Calculated properties

At the r2SCAN+U level, monoclinic Na₃Co₂SbO₆ [C2/m, no. 12] shows an electron mass (at 3° from a) of 0.40 m_e, an electron mass (along b) of 0.41 m_e and an electron mass (at 3° from the normal to the ab plane) of 0.68 m_e.

According to r2SCAN+rVV10, monoclinic Tl₂CeAcSe₄ [P2/m, no. 10] has a hole mass (along b) of 42 m_e.

At the r2SCAN+rVV10 shifted to the HSE06 gap level, ScCl3 [R-3] shows a refractive index at 589 nm (across c) of 1.90 and a refractive index at 589 nm (along c) of 1.85.

According to r2SCAN, tetragonal CaHf(AsO₄)₂ [I4̄m2, no. 119] has a hole mass (in the ab plane) of 2.8 m_e and a hole mass (along c) of 6.2 m_e.

At the r2SCAN level, Hf2SiAs3 [P-4m2] shows a band centre from the Fermi level (filled shells, As 4p) of -3.37 eV.

At the r2SCAN level, rhombohedral Mn(H₂PO₂)₂ [R3̄, no. 148] shows an electrons per atom (filled shells, O 2p) of 5.1 and a band centre from the valence band top (filled shells, O 2p) of -4.50 eV.

At the r2SCAN level, monoclinic Mg₃Pd₂Au₂ [C2/m, no. 12] shows a volume of 16.5 Å³/atom.

At the r2SCAN level, monoclinic Sc₄Pd₃Au₂ [C2/m, no. 12] shows a width of hyperbolic range of 0.00 eV and a mean interband ε2 from 800 to 2500 nm of 34.

According to r2SCAN, rhombohedral BaAu₃ [R3̄m, no. 166] has a plasma frequency of 4.41 eV, a rms Fermi velocity of 8.52 ×10⁵ m/s, a resistivity times mean free path of 23.5 ×10⁻¹⁶ Ω m², a lowest plasma frequency of 1.92 eV, a highest plasma frequency of 5.23 eV and a resistivity times mean free path along best axis of 17.3 ×10⁻¹⁶ Ω m².

At the r2SCAN level, orthorhombic Ca₃PdSb₂ [Pnma, no. 62] shows a r2SCAN gap without the coupling of 0.37 eV.

At the r2SCAN level, the 99Ru Mössbauer spectrum of Y2RuB10 [Pbam] shows an isomer shift against Ru metal (Ru) of -0.04 mm/s, a quadrupole coupling (Ru) of -0.30 mm/s, a field gradient Vzz (Ru) of -3.89 ×10²¹ V/m² and a field gradient's asymmetry (Ru) of 0.94.

According to r2SCAN, monoclinic Ba₂NbVS₆ [C2/m, no. 12] has a density of 4.39 g/cm³.